{"formula": "TaNbCTe", "sg": "No. 44", "xc": "r2SCAN", "remark": "doubtful: the average over energy may be far from the value at the Fermi level itself, and can even change the other way", "electronic density of states near the Fermi level (within about 0.4 eV) [states/eV per atom]": 0.324}
{"formula": "MnFe6Co", "sg": "Amm2", "xc": "r2SCAN+rVV10", "electronic density of states near the Fermi level (within about 0.4 eV) [states/eV per atom]": 0.777, "spin polarization P close to the Fermi level [%]": 9.02, "highest spin moment of any atom [μB]": 2.686}
{"formula": "PdPtGeSi", "sg": "No. 6", "case": "(1+1) SL", "xc": "rSCAN", "electronic density of states near the Fermi level (within about 0.4 eV) [states/eV per atom]": 0.247}
{"formula": "ordered In₀.₅Ga₀.₅Sb₀.₇₅P₀.₂₅", "sg": "No. 35", "case": "(1+1) SL", "xc": "r2SCAN", "electronic density of states near the Fermi level (within about 0.4 eV) [states/eV per atom]": 0.028}
{"formula": "ordered PdSi₀.₅Ge₀.₅", "sg": "No. 26", "case": "(1+1) SL", "xc": "PBE", "electronic density of states near the Fermi level (within about 0.4 eV) [states/eV per atom]": 0.279}
{"formula": "V2TaNbO8", "sg": "P-4m2", "case": "2 + 2 superlattice", "xc": "r2SCAN", "electronic density of states near the Fermi level (within about 0.4 eV) [states/eV per atom]": 0.273, "spin polarization P close to the Fermi level [%]": 87.14, "highest spin moment of any atom [μB]": 1.860}
{"formula": "TiNbCN", "sg": "No. 156", "xc": "r2SCAN", "electronic density of states near the Fermi level (within about 0.4 eV) [states/eV per atom]": 0.267}
{"formula": "BaAl₄", "sg": "No. 139", "xc": "PBEsol", "electronic density of states near the Fermi level (within about 0.4 eV) [states/eV per atom]": 0.289}
{"formula": "NbWSe₄", "sg": "No. 187", "xc": "PW91", "electronic density of states near the Fermi level (within about 0.4 eV) [states/eV per atom]": 0.393}
{"formula": "TiRu₂Al", "sg": "No. 123", "xc": "revPBE", "remark": "doubtful: the average over energy may be far from the value at the Fermi level itself, and can even change the other way", "electronic density of states near the Fermi level (within about 0.4 eV) [states/eV per atom]": 0.563}
{"formula": "Ti₂AgLi", "sg": "No. 99", "xc": "r2SCAN+D3(BJ)", "electronic density of states near the Fermi level (within about 0.4 eV) [states/eV per atom]": 0.522}
{"formula": "Ti₃Al", "sg": "No. 194", "xc": "LDA", "electronic density of states near the Fermi level (within about 0.4 eV) [states/eV per atom]": 0.997}